First-principles data

Formula	Symmetry	Method	Result
Sc2Mo6O21	R-3	r2SCAN	total magnetic moment per atom 0.00 Bohr magnetons per atom
W2C(10-10) surface	#162	r2SCAN	surface energy γ 3.16 J m-2
PbGe6O14	#12	r2SCAN+rVV10	total magnetic moment per atom 0.00 Bohr magnetons per atom
ZrPt5Al(113) surface	#123	r2SCAN	surface energy γ 2.04 J m-2
SrCaPrSbO6(-112) surface	#2	r2SCAN	adsorption energy of atomic hydrogen on a surface anion -0.64 eV
Ti7TeO16	#8	PBEsol	ρ_calc 4.20 g/cm3; E_hull (compound itself excluded from the hull) 51 meV/atom
Zr3Be2Pb2Si2	#164	r2SCAN	mean atomic volume 19.0 Å³/atom
Cs2Pt4Ge3Si	P-4m2	r2SCAN	ρ_calc 8.19 g/cm3; E_hull (compound itself excluded from the hull) 118 meV/atom; cohesive energy (E_coh) 4.47 eV per atom; DOS at the Fermi level 0.39 per eV per atom